Simulation summary

Compound & Symmetry & Theory & Remark & Intrinsic thermopower at 300 K [μV K⁻¹] & Intrinsic thermopower at 600 K [μV K⁻¹] & Intrinsic thermopower at 900 K [μV K⁻¹] \\
\hline
TaSiAs & P4/nmm & r2SCAN with spin–orbit coupling & The undoped crystal's own electrons and holes change the coefficient by 10 μV/K or more up to 10²¹ per cm³ at 300 K, up to 10²¹ at 600 K and up to 10²¹ at 900 K, and the second set's often at heavier doping and lower temperature too. Those values hang on the overlap, and on giving electrons and holes the same relaxation time. r2SCAN can close a real gap. HSE06 gives these bands no gap & 4 & 0 & 0 \\